AlTi (space group P4/mmm, No. 123), free-standing 1.14 nm diameter [110] nanowire, indexed on the four-atom cell, periodic unit of 18 atoms (Al9Ti9), 300 K, current along the nanowire; r²SCAN (remark: not checked against measurements; magnetic here, unlike the bulk, perhaps spuriously; another spin state competes); ballistic conductance 4.24 G₀; ballistic conductance per cross-sectional area 0.320 ×10¹⁵ S/m²; ratio to the bulk's ballistic conductance per area 0.380; ratio to the bulk's conductivity (at the same constant relaxation time) 0.273; share of the ballistic conductance in the majority spin channel 53 %
HfSi2 (space group Cmcm, No. 63), free-standing 0.82 nm diameter [001] nanowire, 12 atoms/cell, cell formula Hf4Si8, 300 K, I ∥ wire axis; r²SCAN (remark: not checked against measurements; magnetic here, unlike the bulk, perhaps spuriously; functionals differ widely on its moments; another spin state competes); ballistic conductance 2.99 G₀; ballistic conductance per cross-sectional area 0.434 ×10¹⁵ S/m²; ratio to the bulk's ballistic conductance per area 1.04; ratio to the bulk's conductivity (at the same constant relaxation time) 0.643; share of the ballistic conductance in the majority spin channel 60 %
Ni (space group Fm-3m, No. 225), free-standing 0.61 nm diameter [110] nanowire, periodic cell of 7 atoms, current parallel to the wire, at 300 K; RPBE on rescaled PBEsol geometries (remark: not checked against measurements); ballistic conductance (Fermi level shifted by -0.2 eV) 7.03 G₀; ballistic conductance (Fermi level shifted by -0.1 eV) 7.05 G₀; ballistic conductance (Fermi level shifted by +0.1 eV) 7.91 G₀; ballistic conductance (Fermi level shifted by +0.2 eV) 6.67 G₀
AlCu3 (space group Pmmn, No. 59), free-standing 0.6 nm diameter [010] nanowire, stoichiometry Al3Cu9, 12 atoms per cell along the wire, b longer than a, T = 300 K, current ∥ wire axis; PBEsol on rescaled r²SCAN geometries (remark: not checked against measurements; partly reconstructed from the ideal cut); ballistic conductance 4.56 G₀; ballistic conductance per cross-sectional area 1.26 ×10¹⁵ S/m²; ratio to the bulk's ballistic conductance per area 1.32; ratio to the bulk's conductivity (at the same constant relaxation time) 0.968
Ta2N (space group P-3m1, No. 164), free-standing 0.58 nm diameter [2-1-10] nanowire, 6 atoms/cell, cell formula Ta4N2, 300 K, I ∥ wire axis; PBEsol on rescaled r²SCAN geometries (remark: not checked against measurements); ballistic conductance 4.77 G₀; ballistic conductance per cross-sectional area 1.43 ×10¹⁵ S/m²; ratio to the bulk's ballistic conductance per area 2.06; ratio to the bulk's conductivity (at the same constant relaxation time) 1.88; share of the ballistic conductance in the majority spin channel 52 %
HfN (space group Fm-3m, No. 225), free-standing 0.62 nm diameter [100] nanowire, 12 atoms/cell, cell formula Hf6N6, 300 K, I ∥ wire axis; PBEsol + non-self-consistent spin-orbit coupling on rescaled r²SCAN geometries (remark: not checked against measurements); ballistic conductance (Fermi level shifted by -0.2 eV) 4.19 G₀; ballistic conductance (Fermi level shifted by -0.1 eV) 4.92 G₀; ballistic conductance (Fermi level shifted by +0.1 eV) 5.44 G₀; ballistic conductance (Fermi level shifted by +0.2 eV) 5.95 G₀
TaC (space group Fm-3m, No. 225), free-standing 1.27 nm diameter [110] nanowire, 36 atoms/cell, cell formula Ta18C18, 300 K, I ∥ wire axis; RPBE on rescaled r²SCAN geometries (remark: not checked against measurements; functionals differ widely on its moments; its moments gain little, and may vanish with more k-points; another spin state competes); ballistic conductance (Fermi level shifted by -0.2 eV) 7.80 G₀; ballistic conductance (Fermi level shifted by -0.1 eV) 8.49 G₀; ballistic conductance (Fermi level shifted by +0.1 eV) 5.85 G₀; ballistic conductance (Fermi level shifted by +0.2 eV) 6.68 G₀
TaSi2 (space group P6222, No. 180), free-standing 0.97 nm diameter [10-10] nanowire, 42 atoms/cell, cell formula Ta14Si28, 300 K, I ∥ wire axis; RPBE on rescaled r²SCAN geometries (remark: not checked against measurements; partly reconstructed from the ideal cut); ballistic conductance 3.05 G₀; ballistic conductance per cross-sectional area 0.317 ×10¹⁵ S/m²; ratio to the bulk's ballistic conductance per area 0.898; ratio to the bulk's conductivity (at the same constant relaxation time) 0.514
AlOs (space group Pm-3m, No. 221), free-standing 0.96 nm diameter [100] nanowire, 16 atoms/cell, cell formula Al8Os8, 300 K, I ∥ wire axis; PBEsol + non-self-consistent spin-orbit coupling on rescaled r²SCAN geometries (remark: not checked against measurements; partly reconstructed from the ideal cut); ballistic conductance (Fermi level shifted by -0.2 eV) 6.17 G₀; ballistic conductance (Fermi level shifted by -0.1 eV) 6.56 G₀; ballistic conductance (Fermi level shifted by +0.1 eV) 7.53 G₀; ballistic conductance (Fermi level shifted by +0.2 eV) 7.28 G₀
TiSi2 (space group Cmcm, No. 63), free-standing 1.36 nm diameter [100] nanowire, 36 atoms/cell, cell formula Ti12Si24, 300 K, I ∥ wire axis; r²SCAN (remark: not checked against measurements; magnetic here, unlike the bulk, perhaps spuriously; functionals differ widely on its moments; its moments gain little, and may vanish with more k-points); ballistic conductance (Fermi level shifted by -0.2 eV) 8.35 G₀; ballistic conductance (Fermi level shifted by -0.1 eV) 8.82 G₀; ballistic conductance (Fermi level shifted by +0.1 eV) 7.15 G₀; ballistic conductance (Fermi level shifted by +0.2 eV) 6.37 G₀
Al3Ru2 (space group I4/mmm, No. 139), free-standing 0.77 nm diameter [110] nanowire, 15 atoms/cell, cell formula Al9Ru6, 300 K, I ∥ wire axis; RPBE on rescaled r²SCAN geometries (remark: not checked against measurements); ballistic conductance (Fermi level shifted by -0.2 eV) 5.05 G₀; ballistic conductance (Fermi level shifted by -0.1 eV) 4.98 G₀; ballistic conductance (Fermi level shifted by +0.1 eV) 5.82 G₀; ballistic conductance (Fermi level shifted by +0.2 eV) 5.62 G₀
PdSi (space group Pnma, No. 62), free-standing 0.93 nm diameter [001] nanowire, 28 atoms/cell, cell formula Pd14Si14, 300 K, I ∥ wire axis; r²SCAN (remark: not checked against measurements; partly reconstructed from the ideal cut); ballistic conductance 1.99 G₀; ballistic conductance per cross-sectional area 0.229 ×10¹⁵ S/m²; ratio to the bulk's ballistic conductance per area 0.500; ratio to the bulk's conductivity (at the same constant relaxation time) 0.222
NbSi2 (space group P6222, No. 180), free-standing 1.18 nm diameter [2-1-10] nanowire, 36 atoms/cell, cell formula Nb12Si24, 300 K, I ∥ wire axis; RPBE on rescaled r²SCAN geometries (remark: not checked against measurements; partly reconstructed from the ideal cut; functionals differ widely on its moments; its moments gain little, and may vanish with more k-points); ballistic conductance 2.21 G₀; ballistic conductance per cross-sectional area 0.154 ×10¹⁵ S/m²; ratio to the bulk's ballistic conductance per area 0.435; ratio to the bulk's conductivity (at the same constant relaxation time) 0.183; share of the ballistic conductance in the majority spin channel 57 %
VSi2 (space group P6222), free-standing 0.95 nm diameter [0001] nanowire, 36 atoms per repeat, as V12Si24, 300 K, current along the wire; PBEsol on rescaled r²SCAN geometries (remark: not checked against measurements); ballistic conductance (Fermi level shifted by -0.2 eV) 2.60 G₀; ballistic conductance (Fermi level shifted by -0.1 eV) 2.32 G₀; ballistic conductance (Fermi level shifted by +0.1 eV) 3.00 G₀; ballistic conductance (Fermi level shifted by +0.2 eV) 2.77 G₀